DFT results

When In3Y6O2 (001) [I4/mmm] is calculated with r2SCAN meta-GGA (remark: on (001), next to In and Y), the DFT-r2SCAN reaction barrier for N2 dissociation starting from the free molecule and clean surface is 0.35 eV and the dissociative chemisorption energy of N2 with fragments on neighbouring sites at the r²SCAN level is -3.87 eV.
When La5CS4 (001) [I4/m] is calculated with r2SCAN meta-GGA (remark: on (001)), the DFT-r2SCAN reaction barrier for N2 dissociation starting from the free molecule and clean surface is 0.00 eV.
We ran r2SCAN meta-GGA on CrB-type NiB (111) (remark: on (111), next to B and Ni) and found that its DFT-r2SCAN reaction barrier for N2 dissociation starting from the free molecule and clean surface is 1.87 eV and its dissociative chemisorption energy of N2 with fragments on neighbouring sites at the r²SCAN level is -0.70 eV.
When PtSc4Ge3 (001) [Pmm2] is calculated with r2SCAN meta-GGA (remark: on the first side of (001), next to Ge and Sc), the DFT-r2SCAN reaction barrier for N2 dissociation starting from the free molecule and clean surface is 0.97 eV and the dissociative chemisorption energy of N2 with fragments on neighbouring sites at the r²SCAN level is -0.75 eV.
We ran r2SCAN meta-GGA on the (001) surface of Mn3Al [I4/mmm] (remark: on the Mn side of (001), with the saddle 0.08 eV below the gas) and found that its DFT-r2SCAN reaction barrier for N2 dissociation starting from the free molecule and clean surface is 0.00 eV.